First-principles data

1. Sr3Co2O4Cl2, (101) film, about 8 Å thick, with Ni for the outermost Co: GAM N(E) within ~0.2 eV of EF 0.581 states/eV per atom, spin polarization near the Fermi level -90.36 %, maximum site-projected spin moment 1.907 μB
2. Ir3Si, (101) film, about 11 Å thick, with Pt for the outermost Ir: HSE06 N(E) within ~0.2 eV of EF 0.534 states/eV per atom
3. Y3Ru2Ge4 [C2/m]: r2SCAN N(E) within ~0.2 eV of EF 0.449 states/eV per atom
4. Ru5Co2 [R-3m], (11-20) surface, 6.6 Å film: PBEsol N(E) within ~0.2 eV of EF 1.229 states/eV per atom, spin polarization near the Fermi level -13.05 %, maximum site-projected spin moment 1.716 μB